First-principles data

formula, case, theory, remark, segregation energy from the film's middle (negative if favorable) [eV per Al]
unsupported (101) nanosheet comprising 6 cationic layers of t-ZrO2 (P42/nmc), "indexing cell 3.6 × 3.6 × 5.2 Å, 1×2 surface supercell, bare faces, 2 Al-for-Zr and 1 O vacancy per 91 Å² cell, dopants in the second cation layer from the surface", one-shot HSE06 on r2SCAN+rVV10 orbitals and geometries, the same calculation in r2SCAN+rVV10 missed its lab check; includes a move of the O vacancy to the surface, -0.518